Computed values

Formula  Case  Functional  Remark  Quadrupole coupling C_Q of ¹⁷O [MHz]
InGaZnO4 quenched into the amorphous state at 3 K ps⁻¹  O atom (bonded to 3 In and 1 Ga; 2.84 Å from the defect) at an O vacancy (charge +2; the missing O was bonded to 1 In, 1 Ga and 1 Zn; nearest metals Ga at 2.2 Å, In at 2.3 Å, Zn at 2.3 Å, Zn at 2.7 Å and Zn at 3.2 Å)  LAK on r2SCAN geometries  such values missed their lab check; a learned potential made the glass  -2.33